First-principles data

Crystal & Space group & Case & Method & Remark & Result \\
\hline
Ta5V & P4/mmm & +3% uniaxial strain along [110] & rev-vdW-DF2 & without LO-TO splitting & top zone-centre optical mode 205 cm⁻¹ \\
Pt4AlGa3Ge4 & P-43m & -2% uniaxial strain along [001] & DFT-PBEsol & - & average DOS within approximately ±0.4 eV of the Fermi level 0.308 states/eV per atom; ΔE vs. the undeformed cell 1.306 meV atom⁻¹; uniaxial normal stress (compression negative) -1.200 GPa \\
NaCuGa2O4 & P-6m2, No. 187 & - & WC & - & heat of formation -1.51 eV atom⁻¹ \\
Ag2HgPbTe4 & I-42m, No. 121 & - & PBEsol+SOC & - & average DOS within approximately ±0.2 eV of the Fermi level 0.246 states/eV per atom \\
Ba3Lu2O6 & I4/mmm, No. 139 & - & DFT (LDA) & - & heat of formation -3.39 eV atom⁻¹ \\
IrPtSn4 & P4/mmm, No. 123 & biaxially strained by +0.8% in the (001) plane & DFT-PBEsol & - & lowest ω_opt(Γ) (< 0 if imaginary) 84.63 cm⁻¹ \\
ScAuO2 & R-3m, No. 166 & - & DFT (r2SCAN) & - & calculated density 8.181 g/cm³; average nearest-neighbour interatomic distance 2.066 Å; a 3.245 Å; lattice constant c 18.29 Å; mean Au-site bond distance (CN = 2) 2.046 Å \\
Li3VSe2Te2 & Cmm2, No. 35 & - & hybrid DFT (HSE06) & - & lowest ω_opt(Γ) (< 0 if imaginary) 36.39 cm⁻¹ \\
zinc titanium nitride & P3m1, No. 156 & - & DFT (r2SCAN) & - & calculated electronic band gap 1.35 eV \\
YNb2Ru3 & P4/mmm & - & OFR2 & - & cell volume per atom 16.9 Å³/atom \\
FrBiN2 & Fd-3m, No. 227 & cell parameters taken from FrNbN2 & DFT (r2SCAN) & - & lowest ω_opt(Γ) (< 0 if imaginary) -322.4 cm⁻¹ \\
BaCaAuP & F-43m & - & DFT (r2SCAN) & - & calculated density 6.264 g/cm³; average nearest-neighbour interatomic distance 3.268 Å; a 7.547 Å; mean P-site bond distance (CN = 8) 3.268 Å \\
ScHf4Cu & P4/mmm & - & vdW-DF2 & - & average DOS within approximately ±0.2 eV of the Fermi level 1.087 states/eV per atom \\
Cs2LaBiS4 & P2/m, No. 10 & - & r²SCAN+D4 & - & effective mass of electrons 0.41 m_e \\
Ba3SrZn2S6 & Cm, No. 8 & - & PET-OMat-S (machine-learned potential) & without LO-TO splitting & top zone-centre optical mode 288 cm⁻¹ \\
Ti3NbAl2 & P-3m1, No. 164 & - & DFT (r2SCAN) & - & heat of formation -0.37 eV atom⁻¹ \\
RbKO & R-3m, No. 166 & - & DD-r²SCANH & - & calculated minimum direct band gap 4.376 eV \\
RbLi2AsBr6 & R-3, No. 148 & - & DFT (LDA) & - & cell volume per atom 29.6 Å³/atom \\
SrCr2C2 & I4/mmm, No. 139 & biaxially strained by +1% in the (001) plane & PBEsol+DMFT & - & long-time d-shell moment in the paramagnet (maximum over sites) 0.566 μB; largest unscreened (instantaneous) d-shell local moment 1.966 μB; quasiparticle mass enhancement 1/Z 1.502 \\
Laves phase CsBi2 & - & - & DFT (r2SCAN) & doubtful & average DOS within approximately ±0.2 eV of the Fermi level 0.714 states/eV per atom \\
InAl5AsSb5 & P3m1, No. 156 & 1.5 GPa & hybrid DFT (HSE06) & - & calculated minimum direct band gap 1.261 eV \\
3C-silicon carbide & - & biaxially strained by +3% in the (111) plane & DFT (r2SCAN) & - & lowest ω_opt(Γ) (< 0 if imaginary) 733.8 cm⁻¹ \\
BeAg2SnTeSe3 & P1, No. 1 & - & r²SCAN+D3(BJ) & - & cell volume per atom 25.4 Å³/atom \\
Ga4Al2P5Sb & P3m1, No. 156 & - & DFT (r2SCAN) & - & heat of formation -0.45 eV atom⁻¹ \\